According to rev-vdW-DF2, Zr3SSe3Te2 in P3m1 (+1.2% biaxial strain in the (0001) plane) has an atomic volume of 27 Å^3/atom. According to DFT (PBEsol), Zn5Hg2S7 in I-4m2, No. 119 ((001) biaxial strain, ε = -2%) has an atomic volume of 20 Å^3/atom.